Computed values

α-cristobalite SiO2(101) with 4.9 single silanols per nm², then modified (added HF: 0.6 per nm²), recoil ejection of F from the surface, kick along the outward normal to the F atom, which has 1 F-Si bond to the surface and lies 1.62 Å below the highest atom, 1.63 nm² cell at 0 K by r2SCAN molecular dynamics (remark: not checked against measurements; from the kinematics of one elastic head-on hit from behind, so not a sputtering threshold) => minimum He ion energy needed to transfer the threshold recoil energy 14.7 eV, minimum Ne ion energy needed to transfer the threshold recoil energy 8.46 eV, minimum Ar ion energy needed to transfer the threshold recoil energy 9.67 eV, minimum Kr ion energy needed to transfer the threshold recoil energy 14.0 eV, minimum Xe ion energy needed to transfer the threshold recoil energy 19.1 eV, electron beam energy at the knock-on threshold 68.6 keV
monoclinic Ga2O3, W substitutional on Ga (W_Ga), charge 0, spin 3/2, on the Ga site with 6 O at a mean 2.00 Å, about Cs symmetry, nucleus: Ga with 4 O at 1.83 to 1.87 Å, 3.43 Å from the atom with the most spin, mean of 2 alike by DD-PBE0 on HSE06 geometries => ⁶⁹Ga nuclear quadrupole coupling eQV_zz/h 15.3 MHz, atomic spin population (Voronoi partitioning) 0.003 electrons
amorphous indium-zinc oxide (1:5 In:Zn), O atom (bonded to 1 In and 3 Zn at 1.89 to 2.19 Å), quenched structure 6, no defects by DFT-r2SCAN (remark: such values missed their lab check; a learned potential made the glass) => ¹⁷O quadrupolar coupling constant C_Q 2.34 MHz, quadrupole asymmetry parameter η 0.53
AlAs, Ge substitutional on As (Ge_As), defect conc. 1E20/cm3, q = +1, 2 unpaired e⁻, excl. free-carrier scattering by PBEsol (partly with r2SCAN force constants) + T-matrix and Boltzmann transport (remark: the same calculation in r2SCAN missed its lab check on dopants that give free carriers; the defect's scattering is probably a little low; leaves out scattering by the defect's spin or reorientation; rough, as its electronic state depends on the k-points; sensitive to a small gap between the defect's levels) => κL (300 K, defect IFC perturbation only) 32.6 W m⁻¹ K⁻¹